Calculated properties

a-TeO2, reaction Te-O + NH3 → Te-NH2 + H-O of one molecule with one Te-O bond, for cleavage of one 1.95 Å bond selected for a low transition-state energy, where the attacked Te has 4 O neighbors and the departing O has 2 Te neighbors, with an Te–O–Te angle of 134°
functional: PBE0-D3(BJ) on r2SCAN+rVV10 geometries
remark: a learned potential made the glass; leaves out any barrier to the bond's final parting
computed gamma-point energy gap of the simulation cell at the TS geometry: 4.55 eV